Computed values

Task: estimate the HSE06 on r²SCAN geometries result for an In atom (bonded to 6 O; 3.17 Å from the defect) at interstitial H (charge +1; as a hydroxyl; nearest metals Zn at 2.5 Å, Zn at 2.5 Å, In at 2.7 Å, In at 3.0 Å and In at 3.0 Å) in amorphous In-Zn-O with In:Zn = 1:1 (remark: such values missed their lab check, which had only other elements; a learned potential made the glass).
Answer: ¹¹⁵In NMR quadrupolar coupling parameter C_Q -236 MHz

Task: estimate the DFT (r2SCAN) result for an In atom (with a share of the trapped electrons; neighbours O at 2.16, 2.20, 2.21 and 2.22 Å; nearest metal In at 2.88 Å; 1.73 Å from the defect) at an O vacancy (charge 0; the missing O was bonded to 3 In; nearest metals In at 1.6 Å, In at 1.7 Å, In at 2.0 Å and In at 3.8 Å) in amorphous In-Zn-O with In:Zn = 5:1 (remark: such values missed their lab check, which had only other elements; a learned potential made the glass).
Answer: ¹¹⁵In NMR quadrupolar coupling parameter C_Q 186 MHz and quadrupole asymmetry parameter η 0.45

Task: estimate the LAK on r²SCAN geometries result for an In atom (bonded to 6 O at 2.05 to 2.42 Å) in non-crystalline In–Ga–Zn oxide with [In]:[Ga]:[Zn] = 2:1:2 (defect-free, melt-quenched sample 7) (remark: such values missed their lab check, which had only other elements; a learned potential made the glass).
Answer: ¹¹⁵In NMR quadrupolar coupling parameter C_Q -161 MHz

Q: What does HSE06 on r²SCAN geometries give for an In atom (bonded to 6 O; to 5 O without the defect; 3.19 Å from the defect) at interstitial H (charge +1; as a hydroxyl; nearest metals Zn at 2.4 Å, Zn at 2.5 Å, Zn at 2.6 Å, Ga at 2.9 Å and Zn at 3.2 Å) in non-crystalline In–Ga–Zn oxide with [In]:[Ga]:[Zn] = 2:1:3 (remark: such values missed their lab check, which had only other elements; a learned potential made the glass; includes a lasting rearrangement of the glass)?
A: The ¹¹⁵In NMR quadrupolar coupling parameter C_Q is 266 MHz.

Task: estimate the LAK on r²SCAN geometries result for an In atom (bonded to 6 O at 2.10 to 2.44 Å) in non-crystalline In–Ga–Zn oxide with [In]:[Ga]:[Zn] = 10:1:1 (defect-free, melt-quenched sample 7) (remark: such values missed their lab check, which had only other elements; a learned potential made the glass; the sign means little, as η is near 1).
Answer: ¹¹⁵In NMR quadrupolar coupling parameter C_Q 137 MHz

Task: estimate the HSE06 on r²SCAN geometries result for an In atom (bonded to 6 O; 3.59 Å from the defect) at interstitial H (charge -1; as H on metal; nearest metals Ga at 1.7 Å, In at 2.0 Å, Ga at 2.6 Å, In at 3.6 Å and Ga at 3.7 Å) in amorphous In-Ga-O with In:Ga = 3:1 (remark: such values missed their lab check, which had only other elements; a learned potential made the glass; usually not the lowest form at this charge).
Answer: ¹¹⁵In NMR quadrupolar coupling parameter C_Q -217 MHz

Q: What does HSE06 on r²SCAN geometries give for an In atom (bonded to 5 O; 3.64 Å from the defect) at interstitial H (charge +1; as a hydroxyl; nearest metals Zn at 2.3 Å, Zn at 2.4 Å, Zn at 2.5 Å, Ga at 2.6 Å and In at 2.9 Å) in amorphous phase of InGaZnO$_{4}$ (3 K/ps quench) (remark: such values missed their lab check, which had only other elements; a learned potential made the glass; includes a lasting rearrangement of the glass)?
A: The ¹¹⁵In NMR quadrupolar coupling parameter C_Q is -268 MHz.

Task: estimate the r²SCAN with semicore states result for an In atom (bonded to 5 O at 2.06 to 2.31 Å) in amorphous In-Zn-O with In:Zn = 1:2 (defect-free, melt-quenched sample 5) (remark: such values missed their lab check, which had only other elements; a learned potential made the glass; the sign means little, as η is near 1).
Answer: ¹¹⁵In NMR quadrupolar coupling parameter C_Q 251 MHz

Q: What does LAK on r²SCAN geometries give for an In atom (bonded to 6 O at 2.12 to 2.36 Å) in non-crystalline In–Ga–Zn oxide with [In]:[Ga]:[Zn] = 2:3:1 (defect-free, melt-quenched sample 3) (remark: such values missed their lab check, which had only other elements; a learned potential made the glass)?
A: The ¹¹⁵In NMR quadrupolar coupling parameter C_Q is 223 MHz.

Q: What does LAK on r²SCAN geometries give for an In atom (bonded to 5 O and 1 H; to 6 O without the defect; 2.00 Å from the defect) at an O vacancy holding one H (charge -1; as H on metal; the missing O was bonded to 3 In; nearest metals In at 1.9 Å, In at 2.0 Å, In at 2.7 Å, Zn at 3.0 Å and Zn at 3.1 Å) in amorphous In-Zn oxide (In:Zn = 2:1) (remark: such values missed their lab check, which had only other elements; a learned potential made the glass; it may ionize in a larger cell; metals trap two of the electrons, and in HSE06 such forms are almost never as stable as charge +1)?
A: The ¹¹⁵In NMR quadrupolar coupling parameter C_Q is -224 MHz.

Task: estimate the LAK on r²SCAN geometries result for an In atom (bonded to 6 O at 2.10 to 2.38 Å) in amorphous In-Ga-O with In:Ga = 1:1 (defect-free, melt-quenched sample 5) (remark: such values missed their lab check, which had only other elements; a learned potential made the glass).
Answer: ¹¹⁵In NMR quadrupolar coupling parameter C_Q 181 MHz

Task: estimate the DFT (r2SCAN) result for an In atom (bonded to 5 O and 1 H; to 5 O without the defect; 1.87 Å from the defect) at interstitial H (charge -1; as H on metal; nearest metals Zn at 1.7 Å, In at 1.9 Å, Zn at 2.2 Å, Zn at 3.3 Å and Zn at 3.3 Å) in non-crystalline In–Ga–Zn oxide with [In]:[Ga]:[Zn] = 5:1:6 (remark: such values missed their lab check, which had only other elements; a learned potential made the glass; usually not the lowest form at this charge).
Answer: ¹¹⁵In NMR quadrupolar coupling parameter C_Q 265 MHz and quadrupole asymmetry parameter η 0.58